{"compound": "ZrSiO4", "space_group": "I41/amd", "system": "Re on Si's site", "method": "r2SCAN with HSE06 band edges", "remark": "spin-orbit coupling matters here, and is left out; less sure for a partly filled d or f shell; the host's gap may be too narrow", "transition level ε(0/−) measured from the VBM [eV]": 5.01, "transition level ε(0/−) measured down from the CBM [eV]": 1.44, "transition level ε(−/3−) measured from the VBM [eV]": 5.44, "transition level ε(−/3−) measured down from the CBM [eV]": 1.01}
{"compound": "hexagonal lanthanum(III) oxide", "space_group": "No. 164", "system": "C-for-O substitution (CO), net spin 1 μB at charge +3 and 2 μB at charge +2, in a metastable form at charge +3", "method": "DD-r2SCAN", "remark": "one charge is never the lowest (negative U); such values missed their lab check", "Eem for electron capture at q = +3 (vertical, if radiative) [eV]": 2.47, "E_abs for electron photoemission to the conduction band from q = +2 (vertical) [eV]": 4.95}
{"compound": "Si2N2O", "space_group": "Cmc21", "system": "Al on Si's site next to Al on Si's site, charge 0, C1 symmetry, local vibrational mode: the highest of 2, mainly a stretch of N-Al, in a phonon gap", "method": "DFT-r2SCAN", "remark": "its lab check passed, but had no case like this; a nearby empty level may soften the modes too much", "harmonic frequency [1/cm]": 834, "harmonic frequency ω with nitrogen-15 substituted for one nitrogen-14 atom at a distance of 1.85 Å from the defect's aluminum [1/cm]": 816}
{"compound": "OH-terminated α-cristobalite SiO2(101), 4.9 single SiOH/nm²", "system": "reaction O-Y(MeCp)2* + O3 → O-Y(MeCp)(MeCpO3)* (oxidant's insertion; following O-H* + Y(MeCp)3 → O-Y(MeCp)2* + MeCpH; the grafted Y is bonded to one O and one OH of the surface), 1.63 nm² cell", "method": "transition-state theory on HSE06-D3(BJ)//r2SCAN+rVV10", "remark": "not checked against measurements; one determinant describes ozone poorly", "base-10 logarithm of the per-site rate (s⁻¹, per free site) of barrier crossing from the gas at 1 Torr and 100 °C": 2.7, "base-10 logarithm of the per-site rate (s⁻¹, per free site) of barrier crossing from the gas at 1 Torr and 200 °C": 2.3, "base-10 logarithm of the per-site rate (s⁻¹, per free site) of barrier crossing from the gas at 1 Torr and 300 °C": 2.1, "base-10 logarithm of the per-site rate (s⁻¹, per free site) of barrier crossing from the gas at 1 Torr and 400 °C": 1.9}
{"compound": "monoclinic HfO2(-111) with hydroxyl coverages of 2.3 OH/nm² (terminal) and 2.3 OH/nm² (bridging)", "system": "reaction O-AlMeCl* + H2O → O-AlCl(OH)* + CH4 (co-reactant's ligand exchange; following O-H* + AlMe2Cl → O-AlMeCl* + CH4; the grafted Al is bonded to one O and one OH of the surface), 1.31 nm² cell", "method": "transition-state theory on rev-vdW-DF2//r2SCAN+rVV10", "remark": "r2SCAN+rVV10 missed its lab check on barriers; a higher saddle may lie on the way; a lower path may exist; the barrier may be largely the molecule's release from another site", "base-10 logarithm of the per-site rate (s⁻¹, per free site) of barrier crossing from the gas at 1 Torr and 300 °C": -1.9, "base-10 logarithm of the per-site rate (s⁻¹, per free site) of barrier crossing from the gas at 1 Torr and 400 °C": -1.4, "log₁₀ of the first-order rate constant for reaction from the adsorbed state, in s⁻¹, at 100 °C": -8.8, "log₁₀ of the first-order rate constant for reaction from the adsorbed state, in s⁻¹, at 200 °C": -4.2, "log₁₀ of the first-order rate constant for reaction from the adsorbed state, in s⁻¹, at 300 °C": -1.2, "log₁₀ of the first-order rate constant for reaction from the adsorbed state, in s⁻¹, at 400 °C": 0.9}
{"compound": "Al2O3/In0.5Ga0.5As(001) stack (As-terminated substrate)", "system": "As atom (bonded to 1 As at 2.47 Å, 1 Ga at 2.51 Å and 2 In at 2.65 to 2.68 Å; bonded to the added As; 6.8 Å into the In0.5Ga0.5As from the interface) at As on Ga's site with added H (charge +1; 8.8 Å into the In0.5Ga0.5As from the interface) in a stack", "method": "PBEsol ΔSCF on HSE06 geometries", "remark": "atoms' shifts narrowly missed their lab check; one small model of the interface; the alloy is an ordered stand-in", "As 3d chemical shift relative to the same atom in the absence of the defect [eV]": 0.51, "initial-state contribution to the As 3d core-level shift relative to the same atom without the defect [eV]": 0.59, "core-hole screening contribution to the As 3d shift with respect to the same atom in the absence of the defect [eV]": -0.08}
{"compound": "amorphous ternary oxide containing indium and gallium in a mole ratio of 2 to 1", "system": "O atom (bonded to 3 Ga; 2.42 Å from the defect) at interstitial H (charge +1; as a hydroxyl; nearest metals Ga at 2.4 Å, In at 2.6 Å, Ga at 2.7 Å, In at 2.7 Å and Ga at 2.8 Å)", "method": "DFT-r2SCAN", "remark": "not checked against measurements; a learned potential made the glass; without the cell's charged background, about 0.2 eV higher per unit of positive charge; with the core hole its sign may differ", "O 1s XPS binding energy shift (initial-state approximation) referenced to the mean of all O sites in the defect-free film [eV]": -0.44, "defect-induced initial-state shift in the O 1s binding energy of the same atom [eV]": 0.04}
{"compound": "lone scandium adatom on suspended monolayer 1H-WSe2 with one oxygen dopant replacing an Se atom of the upper face", "method": "RPBE on r2SCAN+rVV10 geometries", "remark": "the same calculation in r2SCAN+rVV10 missed its lab check", "binding strength at the deepest site, measured from the isolated atom (positive if bound) [eV]": 2.19, "ETS − E_free atom for penetration through the sheet [eV]": 0.94, "energy of the most strongly bound site measured from the adatom state on the pristine sheet [eV]": -1.28, "energy at the through-sheet saddle point with respect to an adatom on the defect-free sheet [eV]": 1.85}
{"compound": "ZnInGaO4 (indium gallium zinc oxide)", "space_group": "No. 160", "system": "oxygen vacancies, ordered model, (1 Ga + 3 In)-coordinated O site, charge +2", "method": "PBEsol (partly with r2SCAN force constants) + T-matrix", "remark": "not checked against measurements; the defect's scattering is probably a little low; a charged defect's resonance can depend on the cell's size; the real, disordered material conducts heat much less well; a lower structure may have been missed; this charge state may not be the stable one", "lowest resonant phonon-scattering frequency, sharp or broad, from the scattering phase shifts [THz]": 2.3}
{"compound": "chd* → cyclo[CH2CHCHCHCHCH]* + H* on Ru(0001) with 2.9 CH2CHCH2 nm⁻² preadsorbed", "system": "1.02 nm² cell, chd: 1,3-cyclohexadiene", "method": "harmonic transition-state theory on RPBE//rev-vdW-DF2", "remark": "may be too fast, as any rise to the separated fragments isn't counted; the reactant is unbound in this method, so this means little", "log10(k1/s⁻¹), forward step, T = 200 °C": 10.8, "log10(k1/s⁻¹), forward step, T = 300 °C": 11.2, "log10(k1/s⁻¹), forward step, T = 400 °C": 11.5}
{"compound": "aqueous-phase Si–N bond cleavage of Si(OSiH3)(NH2)2–NHSiH3 (silicon oxynitride cluster) by HF2⁻ in the presence of NH4⁺", "system": "3 further explicit waters, etchant at 1 mol/L, its parts already together, associative path", "method": "ωB97M-V/C-PCM//B3LYP-D4", "remark": "this method missed its lab check", "relative Gibbs energy of intermediate 3 (adduct, 25 °C, separated reactants = 0) [kJ mol⁻¹]": -47.0, "G_rel of the 4th TS (2 hydrogen transfers, 25 °C, zero at separated reactants) [kJ mol⁻¹]": -0.4, "Gibbs free energy of the fourth intermediate (adduct) relative to the separated reactants at 25 °C [kJ mol⁻¹]": -12.9, "free energy of TS5 (Si-N bond breaking) at 25 °C with respect to the separated reactants [kJ mol⁻¹]": -0.5, "ΔG(separated reactants → product complex) at 25 °C [kJ mol⁻¹]": -89.9}
{"compound": "RuSi", "space_group": "Pm-3m", "system": "Rh on Ru's site", "method": "PBEsol on r2SCAN geometries", "remark": "not checked against measurements", "solution energy of Rh relative to bulk Rh and bulk Ru [eV]": 0.19}
{"compound": "adsorbed Rh monomer on ML 1T-ZrS2", "method": "DFT-PBEsol", "remark": "the same calculation in r2SCAN+rVV10 missed its lab check on barriers", "lowest hopping diffusion barrier [eV]": 1.094}
{"compound": "BN", "system": "recoiling B atom, hexagonal BN structure, bonded to 3 N, 192-atom cell at 0 K, at r2SCAN+rVV10's lattice, kicked along [-1 0.31 0.69 0.57], 47° from pointing at a bonded neighbour, on a line that passes 0.8 Å from the N atom 4.0 Å ahead", "method": "r2SCAN molecular dynamics", "remark": "not checked against measurements; from the kinematics of one head-on collision with a free atom", "lowest Xe ion impact energy that can deliver the threshold recoil for any residual damage [eV]": 146, "threshold electron energy for any lasting knock-on damage [keV]": 173}
{"compound": "the reaction SiHN(C(CH3)(NCH3))(CH3)* → SiN(C(CH3)(NCH3))(CH3)* + H* on Co/Si-terminated CoSi2(110)", "method": "harmonic transition-state theory on rev-vdW-DF2", "remark": "this method missed its lab check on barriers", "log10(k1/s⁻¹), forward step, T = 200 °C": 5.4, "log10(k1/s⁻¹), forward step, T = 300 °C": 6.8, "log10(k1/s⁻¹), forward step, T = 400 °C": 7.7, "log10(k_rev/s⁻¹) at 300 °C, per site at unit coverages": 2.0}
{"compound": "bare Ir(111)", "system": "ordered monolayer of the phosphonic acid C7H9O3P (R-PO(OH)2 → RPO3H* + ½ H2, R = benzyl), 3.93 molecules per nm², 2 per cell", "method": "optB88-vdW on rev-vdW-DF2 geometries", "remark": "not checked against measurements; noisy by about 0.05 eV", "work function of the surface without the monolayer [eV]": 5.77}
{"compound": "surface-hydroxylated α-Al2O3(0001) with bridge-bonded OH at an areal density of 15.3 nm⁻²", "system": "band of the O-H stretch of hydrogen-bonded OH bonded to two Al (one mode per cell) at the reacting site after the step O-H* + HfCl4 → O-HfCl3* + HCl, 1.4 nm² cell", "method": "rev-vdW-DF2", "remark": "not checked against measurements; the product may have lower forms", "IR intensity per cell from the dynamic dipole normal to the surface [km/mol]": 62}
{"compound": "wurtzite-phase Al0.67Sc0.33N (0001) layer between two grounded Ti-terminated TiN (111) contacts", "system": "8 cation planes thick, ordered alloy with zigzag chains of the rarer cation, rock-salt TiN strained to fit the film, single domain, with 1/3 F added for each outermost cation at its top interface, polarized away from the top interface", "method": "TASK on r2SCAN+rVV10 geometries", "remark": "not checked against measurements; the electrode is strained by up to 5.6%; an interface reacted; a band edge is near the Fermi level in r2SCAN+rVV10, so carriers may spill into the film", "out-of-plane electric field in the film (negative when opposite to the polarization) [MV/cm]": 8.7}
{"compound": "amorphous Ga-Zn oxide (Ga:Zn = 1:2)", "system": "Ga atom (bonded to 4 O at 1.84 to 1.86 Å), defect-free, quenched sample 4", "method": "DFT-r2SCAN", "remark": "such values missed their lab check; a learned potential made the glass", "⁷¹Ga quadrupole coupling constant (C_Q) [MHz]": 10.1, "EFG tensor asymmetry": 0.59}
{"compound": "hydroxylated cubic bixbyite In2O3(111) (3.4 bridging OH/nm²)", "system": "surface In atom (bonded to 4 O, and to 2 F of the adsorbate; 1.7 Å below the adsorbate-free surface's top heavy atom) beside reacted MoF6 (split into F5MoO (with O from the slab, on In) and F (on In)), coverage 0.56 per nm²", "method": "r2SCAN ΔSCF on r2SCAN+rVV10 geometries", "remark": "its lab check passed, but had no case like this; its calibration, in a metal, may not carry over; other products may be lower", "In 3d5/2 core-level binding energy (CLBE, from the surface's pre-adsorption vacuum level, aligned to one measured peak) [eV]": 448.93}
{"compound": "3C-silicon carbide", "system": "vacancy on the Si sublattice complexed with a S-for-Si substitution (VSi–SSi), in the lowest form on its migration path", "method": "DFT-r2SCAN", "remark": "not checked against measurements", "lowest eigenvalue of the elastic dipole tensor in charge state 0 (positive for lattice expansion) [eV]": -7.3, "intermediate principal elastic dipole component, charge 0 (sign convention: positive = expansive) [eV]": -3.2, "largest principal value of the elastic dipole tensor in charge state 0 (positive for lattice expansion) [eV]": 2.6}
{"compound": "amorphous In-Ga oxide (In:Ga = 1:2)", "system": "O atom (bonded to 1 In and 2 Ga at 1.85 to 2.22 Å), defect-free, quenched sample 4", "method": "DFT-r2SCAN", "remark": "such values missed their lab check; a learned potential made the glass", "¹⁷O quadrupolar coupling constant C_Q [MHz]": 5.58, "EFG tensor asymmetry": 0.55}
{"compound": "P in-diffusion at C49-TiSi2(021) with Si termination", "system": "axes a < c < b, 1.2 P atoms/nm², from its most stable site up to 2.37 Å deep to that 2.37 to 4.73 Å deep", "method": "rev-vdW-DF2", "remark": "not checked against measurements; the real surface would probably be partly covered by its own adatoms; a host atom moved far off its site; metastable, as a structure with a displaced host atom lies over 1 eV lower; the saddle leads to a state with a displaced host atom; not the effective barrier, as the route passes a lower minimum that would trap the atom", "energy of the saddle point relative to the starting site, without zero-point energy [eV]": 1.95}
{"compound": "amorphous ternary oxide containing indium and gallium in a mole ratio of 1 to 5", "system": "O atom (bonded to 3 Ga; 2.01 Å from the defect) at an O vacancy with two H 4.0 and 5.8 Å away (charge +2; as one H on metal and a hydroxyl; the missing O was bonded to 3 Ga; the metals nearest to the vacant site are Ga at 2.1 Å, Ga at 2.2 Å, Ga at 2.6 Å, Ga at 2.8 Å and Ga at 3.0 Å)", "method": "HSE06 on r2SCAN geometries", "remark": "such values missed their lab check; a learned potential made the glass; includes a lasting rearrangement of the glass", "¹⁷O quadrupolar coupling constant C_Q [MHz]": 6.48}